Calculated properties

LDA gives L12 Fe<sub>3</sub>Pt (space group Pm-3m) a magnetic moment of 2.03 Bohr magnetons per atom. Experiment gives it a saturation moment per atom of 2.2 μB (Cu3Au (L1_2) type, ordered, extrapolated to 0 K, magnetization).
AM05 gives Ni3Cu2Pt (space group C2/m) a magnetic moment of 0.26 Bohr magnetons per atom.
PBEsol predicts that BaEu<sub>4</sub>Ca (space group P4/mmm) has a magnetic moment of 5.11 Bohr magnetons per atom.
N12-SX predicts that PdFeOTe (space group P4/nmm) (under 1.5 GPa) has a magnetic moment of 0.90 Bohr magnetons per atom.